DFT results

Ag2ZnSnS4 (C2, No. 5) was studied in WC, where its energy relative to the I-42m order equals -16.72 meV/atom.
Tl2CdPbS4 (P4/nbm) was studied in revPBE0 (remark: doubtful: it includes the strain energy of another functional's geometry), where its energy relative to the I-42m order equals 4.511 meV/atom.
Cs4SrCaMg2Bi4 (Ama2) was studied in PBEsol, where its energy relative to the I-42m order equals 7.295 meV/atom.
Within WC, AgCuAl2Se4 (Pmm2) (remark: doubtful: it includes the strain energy of another functional's geometry) is found to have an energy relative to the I-42m order of -0.685 meV/atom.
Within LDA, Cu2HgSnTe4 (Ama2) (remark: doubtful: it includes the strain energy of another functional's geometry) is found to have an energy relative to the I-42m order of 12.34 meV/atom.
Within PBEsol, Ga4GeSb2Te (Cm, No. 8) is found to have an energy relative to the I-42m order of 26.13 meV/atom.
Within vdW-DF-C09, Cu2CdSnSe4 (Pmm2, No. 25) (remark: doubtful: it includes the strain energy of another functional's geometry) is found to have an energy relative to the I-42m order of 27.82 meV/atom.
Ag2CdSnSe4 (I-4, No. 82) was studied in LDA (remark: doubtful: it includes the strain energy of another functional's geometry), where its energy relative to the I-42m order equals -6.191 meV/atom.
Within r²SCAN+rVV10, AgFe2SbTe4 (Ama2, No. 40) (remark: not the ground state; doubtful: it includes the strain energy of another functional's geometry) is found to have an energy relative to the I-42m order of -9.289 meV/atom.
AgCuIn2S4 (C2) was studied in MACE-MPA-0 (machine-learned potential), where its energy relative to the I-42m order equals 2.764 meV/atom.
MgGa2SnN4 (Pmm2, No. 25) was studied in RPA@r²SCAN, where its energy relative to the I-42m order equals 44.12 meV/atom.
Within r2SCAN, Cu2GaAlS4 (P1, No. 1) is found to have an energy relative to the I-42m order of 41.28 meV/atom.
Within r2SCAN, ZnIn2SnSb4 (Pmm2, No. 25) is found to have an energy relative to the I-42m order of 18.57 meV/atom.
AuCu2GeTe4 (Aem2, No. 39) was studied in HSE06 (remark: doubtful: it includes the strain energy of another functional's geometry), where its energy relative to the I-42m order equals 2.718 meV/atom.
Within HSE06, Ag2CuSbSe4 (Amm2, No. 38) (remark: doubtful: it includes the strain energy of another functional's geometry) is found to have an energy relative to the I-42m order of 93.44 meV/atom.
Cu2TlAlSe4 (Ama2) was studied in LDA (remark: doubtful: it includes the strain energy of another functional's geometry), where its energy relative to the I-42m order equals 33.42 meV/atom.
Li2HgBr4 (Aem2, No. 39) was studied in mBEEF (remark: doubtful: it includes the strain energy of another functional's geometry), where its energy relative to the I-42m order equals 15.43 meV/atom.
Within BEEF-vdW, AgFe2GaTe4 (Aem2, No. 39) (remark: not the ground state; doubtful: it includes the strain energy of another functional's geometry) is found to have an energy relative to the I-42m order of 7.245 meV/atom.
BeAg2SnTe4 (C2, No. 5) was studied in PBEsol, where its energy relative to the I-42m order equals -32.41 meV/atom.
In4AsSb3 (Pmm2, No. 25) was studied in optPBE-vdW (remark: doubtful: it includes the strain energy of another functional's geometry), where its energy relative to the I-42m order equals 1.710 meV/atom.